Calculated properties

Crystal, Symmetry, System, Functional, Remark, Result
bare Au(111), -, "ordered monolayer of the carboxylic acid C8H8O2 (R-COOH → RCOO* + ½ H2, R = benzyl), 3.92 molecules per nm², 2 per cell", rev-vdW-DF2, this kind of calculation missed its lab check; such changes were mostly too negative; without the herringbone reconstruction, ΔΦ -0.64 eV
Ti(CH3)2Cp2 adsorbed on Si-terminated C54-TiSi2(111) precovered with 13.2 H per nm², -, simulation cell of 1.82 nm² in the surface plane, optB88-vdW//rev-vdW-DF2, the same calculation in rev-vdW-DF2 missed its lab check on clean surfaces; the surface itself rearranges; the layer rearranges into a lower form than its reference; the layer has a lower arrangement that the search missed; the search may have missed a lower arrangement of the layer; may include a further rebuilding of the surface, adsorption energy (negative values indicate binding) -0.83 eV; adsorption energy relative to that on the clean surface (positive = destabilized) -0.02 eV
Ru, P63/mmc, "cleavage through a sheet of Fe on Ru sites in the (0001) plane, 3.95 Fe per nm² or 1 per 4 primitive cells of the plane, neutral cell, cut between atomic planes 2.13 Å apart", r2SCAN meta-GGA, -, largest site magnetic moment with the two halves pulled rigidly apart by 0.25 Å 2.99 Bohr magnetons; largest site magnetic moment with the two halves pulled rigidly apart by 0.45 Å 3.07 Bohr magnetons; largest site magnetic moment with the two halves pulled rigidly apart by 0.54 Å 3.09 Bohr magnetons; largest site magnetic moment with the two halves pulled rigidly apart by 0.65 Å 3.12 Bohr magnetons; largest site magnetic moment with the two halves pulled rigidly apart by 0.9 Å 3.15 Bohr magnetons; largest site magnetic moment with the two halves pulled rigidly apart by 1.4 Å 3.18 Bohr magnetons
first transition state in the aqueous cleavage of the Si-O bond of Si(OH)3-OSi(NH2)3 (a cluster model of silicon oxynitride) by H3PO4, -, "3 further explicit waters, etchant at 1 mol/L, associative path; at this point: Si-O forms", ωB97M-V/SMD//B3LYP-D4, -, Wiberg bond index (WBI) for the Si-O bond to the departing group 0.68; IAO atomic charge at the Si centre 1.90 e; IAO-derived partial atomic charge on the O being displaced -1.00 e; Wiberg index for the partially formed Si-O bond 0.23
amorphous In-Ga-Zn oxide (In:Ga:Zn = 5:1:6), -, "In atom (neighbours O at 2.05, 2.05 and 2.14 Å; nearest metal Zn at 3.34 Å; 1.96 Å from the defect) with the most spin in its sphere at an O vacancy with one H 2.7 Å away (charge 0; as H on metal; the missing O was bonded to 2 In and 2 Zn; the metals nearest to the vacant site are In at 2.0 Å, Zn at 2.0 Å, In at 2.2 Å, Zn at 2.7 Å and Ga at 3.6 Å)", LAK on r2SCAN geometries, a learned potential made the glass; this form is never the stable one in HSE06, local s spin magnetization inside the PAW sphere 0.159 electrons; on-site p spin magnetisation within the PAW radius 0.122 electrons; d-projected spin population within the atomic PAW sphere -0.009 electrons
BN, F-43m, "N on B's site, net spin 0 μB at charge +2 and 1 μB at charge +1", HISS, such values missed their lab check, "E_rel (q = +2, from the q = +1 geometry) 1.73 eV; Huang–Rhys factor on the q = +2 potential energy surface, starting from the q = +1 structure 18; effective phonon energy at charge +2, +2/+1 configuration coordinate 93 meV; E_rel (q = +1, from the q = +2 geometry) 3.48 eV; Huang–Rhys factor on the q = +1 potential energy surface, starting from the q = +2 structure 40; effective phonon energy at charge +1, +2/+1 configuration coordinate 85 meV"
sapphire (Al₂O₃), -, "Ge_{Al} defect, M_tot = 0 μ_B at q = -1, M_tot = 1 μ_B at q = -2", HSE06 hybrid DFT, one charge is never the lowest (negative U), (2−/−) thermodynamic transition level above the valence band edge 7.78 eV; (2−/−) thermodynamic transition level below the conduction band edge 0.33 eV
H elimination from adsorbed Nb(CH₃)₃Cl₂ to adsorbed Nb(CH₂)(CH₃)₂Cl₂ on Si-terminated NbSi₂(101̄2) already carrying 9.8 H/nm², -, simulation cell of 1.53 nm² in the surface plane, RPBE//rev-vdW-DF2, "the surface itself rearranges; the layer rearranges into a higher form than its reference, and a lower one may exist", transition-state energy referenced to the vapor-phase reactant 1.75 eV; difference in gas-referenced transition-state energy between the covered and clean surfaces (covered − clean) 0.83 eV
amorphous Ga-Zn oxide (Ga:Zn = 5:1), -, "Ga atom (bonded to 4 O; 3.53 Å from the defect) at interstitial H (charge +1; as a hydroxyl; nearest metals Ga at 2.5 Å, Ga at 2.6 Å, Ga at 3.1 Å, Ga at 3.4 Å and Ga at 3.5 Å)", LAK on r2SCAN geometries, such values missed their lab check; a learned potential made the glass, ⁷¹Ga quadrupolar coupling constant C_Q -17.3 MHz
Ni(TMEDA)Cl₂* + AlCl₂* → Ni(TMEDA)Cl* + AlCl₃* on Al-terminated Ni₂Al₃(101̄1), -, tmeda: tetramethylethylenediamine, optB88-vdW//rev-vdW-DF2, the same calculation in rev-vdW-DF2 missed its lab check, transition-state energy relative to the separately adsorbed reactants 0.23 eV
Ge(100)-(2×1) with the dangling bond of each dimer atom saturated by Cl, -, "band of the Ge-Cl stretch of Cl bonded to Ge (8 modes per cell), lateral cell size 1.3 nm²", DFT (PBEsol), not checked against measurements, absolute IR intensity A per cell (E-field perpendicular to the surface) 57 km/mol
α-cristobalite SiO2(101) with 4.9 NH2 per nm², -, "surface N atom (bonded to 3 H and Si; donating an H bond to Cl, donating an H bond to N; level with the adsorbate-free surface's top heavy atom) beside reacted HCl (split into Cl (with no bond to the surface) and H (on N)), coverage 0.61 per nm²", PBEsol ΔSCF on r2SCAN+rVV10 geometries, "its lab check passed, but had no case like this; one of several forms of this termination; the surface is metastable, as it has a lower form; other products may be lower", "N 1s binding energy (referenced to the vacuum level of the adsorbate-free surface, calibrated to one measured line) 405.04 eV"
"Pt(CH₃)₂(CO) + CH₃OH → PtH(CH₃O)(CH₃)₂(CO) (gas phase, oxidative addition)", -, -, r2SCAN-D4//ωB97X-D3(BJ), the same calculation in ωB97M-V missed its lab check on activation energies, "ΔH‡ (298 K, singlet path, vs. separated reactants) 77.6 kJ mol⁻¹"
"bare tetragonal SrTiO3(001), TiO2-ended", -, "ordered monolayer of the thiol C10H5F17S (R-SH → RS* + H*, R = 1H,1H,2H,2H-perfluorodecyl, H* on a surface anion), 3.3 molecules/nm², 1 per cell", BEEF-vdW on rev-vdW-DF2 geometries, this kind of calculation missed its lab check; such changes were mostly too negative, "surface-dipole contribution to the work function change on coating (vacuum-level step, no band bending) 1.25 eV"
extra O atom at an interstitial site near the amorphous ZrO₂/amorphous Al₂O₃ interface, -, "2.7 Å deep in the a-ZrO₂ layer measured from interface 1, with bonds to 1 Al and 1 O when charged +2, and to 3 Al when charged -2", HSE06 hybrid DFT, one site in one model; includes a wider rearrangement of the stack; the defect moves or rebonds away from this site; not converged with the cell's size; its depth differs with its charge; this method missed its lab check; includes rebonding, "mass-weighted atomic displacement on charge capture or emission, ΔQ (0/-2) 25.1 amu^½ Å"
β-Ga2O3, C2/m, "Ca on Ga's site next to a vacancy of Ga, on the Ga site with 4 O neighbours at a mean 1.84 Å and the Ga site with 6 O neighbours at a mean 2.00 Å, net spin 2 μB at charge +2 and 1 μB at charge +1, in a metastable form at charge +2 and +1", HSE06 + one-dimensional multiphonon theory, "one charge is never the lowest (negative U); the same atoms are lower as another defect; may be a broken-symmetry spin state; the carrier changes its orbital on the way; the host also self-traps holes; from an extrapolated curve; the repulsion is overstated; such values missed their lab check badly, and real capture can be far faster", "σp (direct multiphonon, 300 K, q = +1) 7.5e-23 cm²; σp (direct multiphonon, 450 K, q = +1) 2.2e-21 cm²; hole capture coefficient Cp at 300 K by direct multiphonon capture, initial charge state +1 4.5e-16 cm³/s; Ea of the hole-capture cross-section σp(T) around 300 K (initial charge state q = +1) 0.24 eV"
P21/c monoclinic phase of ZrO₂ with Ce dopants occupying 12.5% of cation sites, -, "εxx = εyy = -2% referred to the polar phase's (001) plane, this phase's own lowest-energy orientation, one SQS realization, Zr₂₈Ce₄O₆₄", HSE06 on r2SCAN+rVV10 geometries, not checked against measurements; the monoclinic phase is strongly distorted, "highest occupied level relative to that of the polar Pca2_1 film, aligned at the anions -0.18 eV; conduction band minimum relative to that of the polar Pca21 film (aligned at the anions) -0.01 eV"
"MFM capacitor at V = 0 (film: Pca21 Hf₀.₅Zr₀.₅O₂ (001), both electrodes: W (110))", -, "8-cation-plane ordered-alloy film, bcc W electrodes strained to the film's in-plane lattice, abrupt monodomain model, P referenced to cubic fluorite, top electrode's interfacial plane replaced by Ta", RPBE on r2SCAN+rVV10 geometries, not checked against measurements, change in mean electron barrier of both interfaces on polarization reversal (Pup − P_down) -0.20 eV; energy difference between the two polarisation directions (upward minus downward) 0.55 J m⁻²
"gallium zinc oxide (amorphous, 1 Ga per 2 Zn)", -, "O atom (bonded to 3 Ga; 3.80 Å from the defect) at an O vacancy holding one H (charge +1; as H on metal; the missing O was bonded to 2 Ga and 1 Zn; nearest metals Ga at 2.1 Å, Zn at 2.3 Å, Ga at 2.4 Å, Ga at 3.0 Å and Zn at 3.2 Å)", HSE06 on r2SCAN geometries, such values missed their lab check; a learned potential made the glass; includes a lasting rearrangement of the glass, ¹⁷O quadrupole coupling constant (C_Q) 4.73 MHz
pristine m-HfO₂(001), -, "ordered monolayer of the sulfonic acid C10H5F17O3S (R-SO3H → RSO3* + H*, R = 1H,1H,2H,2H-perfluorodecyl, H* on a surface anion), 2.53 molecules/nm², 2 per cell", rev-vdW-DF2, this kind of calculation missed its lab check; such tilts were far too large; includes a rearrangement of the surface, tail tilt ⟨θ⟩ from the surface normal 51 degrees
sinoite (Si₂N₂O), -, "(P_{Si}–P_{Si}) defect complex, charge +1, spin 1/2, about C1 symmetry, nucleus: Si with 1 O at 1.61 Å and 3 N at 1.71 to 1.75 Å, 3.01 Å from the atom with the most spin", DD-PBE0 on HSE06 geometries, this charge is never the stable one; the isotropic part lacks core polarization, ²⁹Si isotropic hyperfine coupling constant -16.1 MHz; A_dip(²⁹Si) (A∥ = A_iso + 2A_dip) -1.63 MHz
amorphous phase of In-Ga-Zn-O with 3:1:1 cation stoichiometry, -, "O atom (bonded to 2 In and 1 Ga; 3.16 Å from the defect) at an O vacancy holding one H (charge +1; as H on metal; the missing O was bonded to 2 In and 2 Zn; nearest metals Zn at 1.9 Å, Zn at 1.9 Å, In at 2.1 Å, In at 2.5 Å and Zn at 3.7 Å)", r2SCAN meta-GGA, "not checked against measurements; a learned potential made the glass; without the cell's charged background, about 0.2 eV higher per unit of positive charge; with the core hole its sign may differ", initial-state O 1s core-level shift (CLS) from the mean O binding energy in the defect-free film 0.50 eV; change in the atom's initial-state O 1s binding energy on introducing the defect 0.28 eV
Ge-centred dangling bond with Si₂Ge back-bonds near the SiO₂/Si₀.₂₅Ge₀.₇₅(001) interface with Si₀.₂₅Ge₀.₇₅ at its own relaxed lattice constant, -, "0.9 Å into the Si0.25Ge0.75 from interface 1, total charge 0, reaction: Ge-H + H2O → Ge-OH + H2", r2SCAN meta-GGA, "one path at one site in one model; an end point may not be fully relaxed; the reactants have a lower arrangement; the products have a lower arrangement; only H's modes are counted, with one too many at the saddle; not checked against measurements", "zero-point energy contribution to the forward reaction barrier for hydrogen (¹H) -0.069 eV; zero-point vibrational energy (ZPVE) correction to the forward barrier height, deuterium case -0.049 eV; zero-point energy correction to the reverse barrier for hydrogen 0.015 eV; zero-point energy correction to the reverse barrier for deuterium 0.011 eV; zero-point energy of the products minus that of the reactants, with hydrogen -0.084 eV; zero-point energy correction to the reaction energy, with deuterium -0.060 eV"
zinc-blende CdTe, F4̄3m, "(Na_{Cd}–V_{Cd}) defect complex, global-minimum configuration found for each charge state", HSE06 hybrid DFT, not checked against measurements, "min eig(Pij), elastic dipole tensor, q = -1, EF − E_VBM = 0 (positive for expansion) -8.4 eV; middle principal elastic dipole moment at charge -1, Fermi level at VBM (sign convention: positive expands the crystal) -2.2 eV; largest elastic dipole eigenvalue at charge -1, Fermi energy at the valence-band maximum (positive if the lattice expands) -0.9 eV"